Computed values

MgPbS2 [R-3m], (11-20) surface, 5.8 Å film
functional: DFT-r2SCAN
electron affinity: 3.79 eV

half-Heusler NiZrGe(110) surface [F-43m], 4.1 Å slab
functional: DFT-r2SCAN
electron affinity: 3.62 eV

orthorhombic WYN3(010) surface [Ama2], 14.5 Å slab
functional: DFT-r2SCAN
electron affinity: 3.07 eV

rhombohedral Ti3MgO6(11-20) surface [R-3], 7.7 Å slab
functional: DFT-HSE06
electron affinity: 3.63 eV